DFT results

SnPb2MgSe4 (#2) was studied in PBEsol, where its theoretical maximum gap around the Fermi energy equals 0.227 eV and its theoretical energy separation between the highest filled and lowest empty states equals 0.227 eV.